We ran HSE06 on Ge2C3 (C2/m, no. 12) and found that its calculated E_g (direct) is 1.546 eV and its median optical excitation energy is 6.458 eV.

We ran HSE06@PBE on Mg2ZnO3 (I4/mmm, no. 139) and found that its calculated E_g (direct) is 5.080 eV.

When GaAlAs2 (P-4m2, no. 115) is calculated with HSE03, the calculated E_g (direct) is 1.825 eV.

We ran LDA on SrCaZn2Cl8 (I-4) and found that its calculated E_g (direct) is 4.081 eV.

When SnBr2O3S2 (P3_121, no. 152) is calculated with LDA, the calculated E_g (direct) is 0.562 eV.

When C7H3ClN2O2 (P-1, no. 2) is calculated with evGW0@r2SCAN, the calculated E_g (direct) is 6.310 eV.

When ScZn3AlO6 (R3m, no. 160) (at p = 4.5 GPa) is calculated with M08-SO, the calculated E_g (direct) is 6.696 eV.

When LaSeCl (Pnma, no. 62) is calculated with MN12-SX, the calculated E_g (direct) is 2.199 eV.

We ran PBEsol on InSbF6 (C2/m, no. 12) and found that its calculated E_g (direct) is 3.346 eV.

We ran B3LYP on Sr4Hf3O10 (I4/mmm, no. 139) (at p = 15 GPa) and found that its calculated E_g (direct) is 5.891 eV.

When W2S3Se (P3m1, no. 156) is calculated with HSE06+D3(BJ), the calculated E_g (direct) is 1.811 eV.

When 4BS (Pb5SO8) (under biaxial strain of +1% in the (001) plane) is calculated with GW (G0W0@PBE), the calculated E_g (direct) is 3.153 eV.